r²SCAN+rVV10 predicts that C$_9$H$_{14}$ClNO$_4$S$_2$ in P-1 has an elastic constant (C44) of 8.9 GPa, an elastic constant (C55) of 11.9 GPa, an elastic constant (C66) of 7.6 GPa, an elastic constant (C14) of -0.9 GPa, an elastic constant (C15) of -7.5 GPa and an elastic constant (C16) of 2.2 GPa.
r2SCAN predicts that KNaTiO$_3$ in C2/c has an elastic constant (C11) of 131 GPa, an elastic constant (C12) of 36.5 GPa, an elastic constant (C13) of 22.4 GPa, an elastic constant (C22) of 109 GPa, an elastic constant (C23) of 41.3 GPa and an elastic constant (C33) of 199 GPa.
r2SCAN gives Sc$_3$PtO in Cmcm an elastic constant (C11) of 210 GPa, an elastic constant (C12) of 86.2 GPa, an elastic constant (C13) of 94.9 GPa, an elastic constant (C22) of 189 GPa, an elastic constant (C23) of 111 GPa and an elastic constant (C33) of 172 GPa.
r²SCAN+rVV10 gives AgSn$_4$Se$_8$ in R-3m an elastic constant (C11) of 99.5 GPa, an elastic constant (C12) of 34.6 GPa, an elastic constant (C13) of 19.4 GPa, an elastic constant (C33) of 46.8 GPa, an elastic constant (C44) of 18.2 GPa and an elastic constant (C14) of -0.4 GPa.
r2SCAN gives LaRhTeO6 in P-31c an elastic constant (C11) of 253 GPa, an elastic constant (C12) of 143 GPa, an elastic constant (C13) of 104 GPa, an elastic constant (C33) of 176 GPa, an elastic constant (C44) of 60.0 GPa and an elastic constant (C15) of 19.8 GPa.
r²SCAN+rVV10 gives HgBeTe2 in Pna21 an elastic constant (C11) of 83.2 GPa, an elastic constant (C12) of 37.7 GPa, an elastic constant (C13) of 26.8 GPa, an elastic constant (C22) of 87.5 GPa, an elastic constant (C23) of 28.7 GPa and an elastic constant (C33) of 106 GPa.
r2SCAN gives Rh$_2$NbIn in P4/mmm an elastic constant (C11) of 301 GPa, an elastic constant (C12) of 130 GPa, an elastic constant (C13) of 156 GPa, an elastic constant (C33) of 283 GPa, an elastic constant (C44) of 103 GPa and an elastic constant (C66) of 62.4 GPa.
r²SCAN+rVV10 predicts that TeSe2 in P1 has an elastic constant (C24) of 0.5 GPa, an elastic constant (C25) of -1.2 GPa, an elastic constant (C26) of 1.5 GPa, an elastic constant (C34) of 7.9 GPa, an elastic constant (C35) of -0.1 GPa and an elastic constant (C36) of 0.4 GPa.
r2SCAN predicts that CaMg2Pt2 in I4/mmm has an elastic constant (C11) of 104 GPa, an elastic constant (C12) of 55.3 GPa, an elastic constant (C13) of 69.0 GPa, an elastic constant (C33) of 153 GPa, an elastic constant (C44) of 22.8 GPa and an elastic constant (C66) of 37.9 GPa.
r2SCAN gives BiMg$_2$GaO$_6$ in R3 an elastic constant (C15) of -13.7 GPa.
r²SCAN+U predicts that Ni$_4$Mo$_4$O$_{17}$(O$_2$) in P1 has an elastic constant (C11) of 80.6 GPa, an elastic constant (C12) of 26.7 GPa, an elastic constant (C13) of 22.0 GPa, an elastic constant (C22) of 124 GPa, an elastic constant (C23) of 31.2 GPa and an elastic constant (C33) of 114 GPa.
r2SCAN predicts that SrRhIr in Imma has an elastic constant (C11) of 222 GPa, an elastic constant (C12) of 98.9 GPa, an elastic constant (C13) of 125 GPa, an elastic constant (C22) of 210 GPa, an elastic constant (C23) of 92.5 GPa and an elastic constant (C33) of 196 GPa.
r2SCAN predicts that CaMnRhAs2 in I-4m2 has an elastic constant (C11) of 137 GPa, an elastic constant (C12) of 51.4 GPa, an elastic constant (C13) of 57.9 GPa, an elastic constant (C33) of 71.4 GPa, an elastic constant (C44) of 20.9 GPa and an elastic constant (C66) of 38.7 GPa.
r2SCAN predicts that SrPtCu in Imma has an elastic constant (C44) of 38.7 GPa, an elastic constant (C55) of 46.4 GPa and an elastic constant (C66) of 29.3 GPa.
r²SCAN+U predicts that MnPtHfO$_6$ in P4$_2$nm has an elastic constant (C11) of 282 GPa, an elastic constant (C12) of 225 GPa, an elastic constant (C13) of 173 GPa, an elastic constant (C33) of 434 GPa, an elastic constant (C44) of 102 GPa and an elastic constant (C66) of 225 GPa.
r2SCAN gives Sc$_2$FeZn$_3$ in R-3m an elastic constant (C11) of 159 GPa, an elastic constant (C12) of 59.5 GPa, an elastic constant (C13) of 57.3 GPa, an elastic constant (C33) of 179 GPa, an elastic constant (C44) of 53.1 GPa and an elastic constant (C14) of 8.5 GPa.
r²SCAN+rVV10 predicts that C$_{12}$H$_{12}$N$_4$O$_3$ in P-1 has an elastic constant (C24) of -4.2 GPa, an elastic constant (C25) of 1.6 GPa, an elastic constant (C26) of -8.2 GPa, an elastic constant (C34) of -2.5 GPa, an elastic constant (C35) of 7.8 GPa and an elastic constant (C36) of -2.0 GPa.
r2SCAN gives CaNiSi in P2$_1$/c an elastic constant (C44) of 36.6 GPa, an elastic constant (C55) of 40.1 GPa, an elastic constant (C66) of 35.2 GPa, an elastic constant (C15) of -9.3 GPa, an elastic constant (C25) of 7.6 GPa and an elastic constant (C35) of -15.6 GPa.
r2SCAN gives SrCa$_2$S$_3$ in Immm an elastic constant (C44) of 32.1 GPa, an elastic constant (C55) of 53.0 GPa and an elastic constant (C66) of 32.4 GPa.
r²SCAN+rVV10 gives Sr$_3$CaY$_3$Se$_8$ in R-3m an elastic constant (C11) of 102 GPa, an elastic constant (C12) of 28.0 GPa, an elastic constant (C13) of 37.1 GPa, an elastic constant (C33) of 85.9 GPa, an elastic constant (C44) of 43.8 GPa and an elastic constant (C14) of -16.0 GPa.
r2SCAN gives Ca$_2$Ag$_2$In in C2/c an elastic constant (C44) of 19.9 GPa, an elastic constant (C55) of 26.6 GPa, an elastic constant (C66) of 16.8 GPa, an elastic constant (C15) of -6.6 GPa, an elastic constant (C25) of 0.4 GPa and an elastic constant (C35) of -4.9 GPa.
r²SCAN+rVV10 predicts that C24H22Cl2CoN6O2 in P-1 has an elastic constant (C45) of 2.3 GPa, an elastic constant (C46) of 4.3 GPa and an elastic constant (C56) of -1.7 GPa.
r2SCAN predicts that SrRuAl$_{11}$ in C2/m has an elastic constant (C44) of 48.7 GPa, an elastic constant (C55) of 51.0 GPa, an elastic constant (C66) of 60.2 GPa, an elastic constant (C15) of -2.7 GPa, an elastic constant (C25) of -9.4 GPa and an elastic constant (C35) of 3.5 GPa.
r2SCAN gives Sc$_2$AgZn in Pmma an elastic constant (C11) of 137 GPa, an elastic constant (C12) of 63.4 GPa, an elastic constant (C13) of 49.4 GPa, an elastic constant (C22) of 115 GPa, an elastic constant (C23) of 73.1 GPa and an elastic constant (C33) of 140 GPa.
r2SCAN gives La$_2$Cu$_4$GaAl$_3$ in P-4m2 an elastic constant (C11) of 155 GPa, an elastic constant (C12) of 39.8 GPa, an elastic constant (C13) of 76.6 GPa, an elastic constant (C33) of 109 GPa and an elastic constant (C66) of 29.7 GPa.
r2SCAN predicts that Sc6Si2AsSe3 in C2/m has an elastic constant (C11) of 179 GPa, an elastic constant (C12) of 34.9 GPa, an elastic constant (C13) of 36.6 GPa, an elastic constant (C22) of 151 GPa, an elastic constant (C23) of 63.0 GPa and an elastic constant (C33) of 151 GPa.
r²SCAN+U gives Ba2CrMoO6 in I4/mmm an elastic constant (C11) of 310 GPa, an elastic constant (C12) of 87.5 GPa, an elastic constant (C13) of 101 GPa, an elastic constant (C33) of 325 GPa, an elastic constant (C44) of 97.3 GPa and an elastic constant (C66) of 98.3 GPa.
r2SCAN predicts that SrLa2YS4 in P2/m has an elastic constant (C44) of 65.6 GPa, an elastic constant (C55) of 65.6 GPa, an elastic constant (C66) of 47.3 GPa, an elastic constant (C15) of -25.3 GPa, an elastic constant (C25) of 26.1 GPa and an elastic constant (C35) of -1.1 GPa.
r2SCAN predicts that yttrium chromate(VI) (Y$_2$Cr$_3$O$_{12}$) in Fddd has an elastic constant (C11) of 194 GPa, an elastic constant (C12) of 44.0 GPa, an elastic constant (C13) of 39.6 GPa, an elastic constant (C22) of 98.8 GPa, an elastic constant (C23) of 70.4 GPa and an elastic constant (C33) of 87.3 GPa.
r2SCAN predicts that V5Mo4Ru in P4/mmm has an elastic constant (C11) of 430 GPa, an elastic constant (C12) of 156 GPa, an elastic constant (C13) of 154 GPa, an elastic constant (C33) of 422 GPa, an elastic constant (C44) of 51.3 GPa and an elastic constant (C66) of 66.2 GPa.
r2SCAN predicts that SrNi$_3$Si$_2$ in P6$_3$/mmc has an elastic constant (C11) of 208 GPa, an elastic constant (C12) of 126 GPa, an elastic constant (C13) of 44.6 GPa, an elastic constant (C33) of 170 GPa and an elastic constant (C44) of 43.9 GPa.
r2SCAN predicts that Sr$_3$Si$_4$ in Immm has an elastic constant (C11) of 109 GPa, an elastic constant (C12) of 30.6 GPa, an elastic constant (C13) of 28.7 GPa, an elastic constant (C22) of 91.7 GPa, an elastic constant (C23) of 25.6 GPa and an elastic constant (C33) of 105 GPa.